Simulation summary

* RbEuBeF6 (space group P21/m, no. 11): r²SCAN largest spin moment within a sphere 5.90 μB
* Sr2V3O8(OH) (space group P21/m, no. 11): r2SCAN+U shear modulus 40.8 GPa, Young's modulus 106 GPa, Poisson ratio 0.30, density 4.15 g/cm³, hydrostatic bulk modulus 88.9 GPa, universal anisotropy index 0.51